According to PET-OMat-S (machine-learned potential), YFe₃Ni₂ (P6/mmm, #191) has a ΔEf of -0.15 eV/atom.